WMoS3Te (P3m1), +0.8% biaxial strain in the (0001) plane by MACE-MPA-0+D3(BJ) (machine-learned potential) -> strain energy 1.938 meV/atom, average in-plane stress (tensile positive) 1.992 GPa
4H-SiC (#186), input structure: variant 1 in space group P63mc by PBE -> formation energy from the elements -0.27 eV per atom; vs experiment: formation enthalpy -66.6 kJ/mol (4H)
ordered KTa0.5Nb0.5O3 (#6), ε_biax = -1.5% in the (001) plane by r2SCAN -> cell volume per atom 12.7 Å^3/atom
SrCo9Ge4 (#140) by PBE -> magnetization M 0.52 μB/atom